DFT results

At the DFT (PBEsol) level, Na$_{2}$FrSbS$_{4}$ (I$\bar{4}$2m) shows a compression modulus of 21 GPa.
According to DFT (PBEsol), ZnAu$_{2}$PtSc$_{4}$ (R$\bar{3}$m) has a compression modulus of 114 GPa.
According to PET-OMat-S (machine-learned potential), CuPd$_{2}$CaSrGe$_{3}$ (P1) has a compression modulus of 66 GPa.
According to PET-MAD-S 1.6 (machine-learned potential), Li$_{2}$RbF$_{3}$ (I4/mmm) has a compression modulus of 51 GPa.
At the PET-OMat-S (machine-learned potential) level, Ca2GdYLi4Pb4 (C2/m) shows a compression modulus of 36 GPa.
At the PET-MAD-S 1.6 (machine-learned potential) level, CuPtRhNb (I$\bar{4}$m2) shows a compression modulus of 216 GPa.
At the DFT (PBEsol) level, RuMoNb$_{6}$ (I4/mmm) shows a compression modulus of 215 GPa.
According to MACE-MPA-0 (machine-learned potential), IrFe$_{7}$ (I4/mmm) has a compression modulus of 197 GPa.
At the DFT (PBEsol) level, GaPtSi (P4/nmm) shows a compression modulus of 145 GPa.
At the DFT (PBEsol) level, LaPd2SbP (P4/nmm) shows a compression modulus of 121 GPa.
According to PET-OMAD-S (machine-learned potential), SnAgNaBeSe$_{4}$ (I$\bar{4}$) has a compression modulus of 46 GPa.
At the PET-OMAD-S (machine-learned potential) level, InAuMgCa (Cmc2$_{1}$) shows a compression modulus of 54 GPa.
At the DFT (PBEsol) level, LiGeBiTe$_{3}$ (P3m1) shows a compression modulus of 38 GPa.
At the DFT (PBEsol) level, InNiRhMg (F$\bar{4}$3m) shows a compression modulus of 138 GPa.
According to r²SCAN+rVV10, PtSeO$_{3}$ (P2$_{1}$/m) has a compression modulus of 37 GPa.
At the DFT (PBEsol) level, Al$_{2}$In$_{2}$As$_{3}$Sb (Amm2) shows a compression modulus of 58 GPa.